PtSSe on phosphorene by HSE06 with r²SCAN's spin-orbit shift -> computed band gap E_g of phosphorene 1.55 eV, computed band gap E_g of PtSSe 2.11 eV
Mo0.75W0.25Se2/PtTeSe heterobilayer by HSE06 with r²SCAN's spin-orbit shift -> computed band gap E_g of PtTeSe 1.13 eV, computed band gap E_g of Mo0.75W0.25Se2 1.78 eV
MoO3 on TeO2 by HSE06 with r²SCAN's spin-orbit shift (remark: unreliable, as it has next to no gap) -> computed band gap E_g of TeO2 3.67 eV, computed band gap E_g of MoO3 3.04 eV
TeO2/BiTeCl heterobilayer by HSE06 with r²SCAN's spin-orbit shift -> computed band gap E_g of BiTeCl 1.54 eV, computed band gap E_g of TeO2 3.67 eV
BiBrTe/antimonene heterobilayer by HSE06 with r²SCAN's spin-orbit shift -> computed band gap E_g of antimonene 1.47 eV, computed band gap E_g of BiBrTe 1.41 eV
BiTeI/HfSeS heterobilayer by HSE06 with r²SCAN's spin-orbit shift -> computed band gap E_g of HfSeS 1.41 eV, computed band gap E_g of BiTeI 1.17 eV
PtSSe/WSSe heterobilayer by HSE06 with r²SCAN's spin-orbit shift -> computed band gap E_g of WSSe 1.90 eV, computed band gap E_g of PtSSe 2.11 eV
PtSeS on WTe2 by HSE06 with r²SCAN's spin-orbit shift (remark: unreliable, as it has next to no gap) -> computed band gap E_g of WTe2 1.14 eV, computed band gap E_g of PtSeS 2.11 eV